Formula	Symmetry	Theory	Density [g/cm^3]	Decomposition energy ΔE_d (compound minus competing phases) [meV per atom]	E_coh [eV per atom]
GeS₂Sn	R3m, rhombohedral	r2SCAN meta-GGA	3.86	125	3.54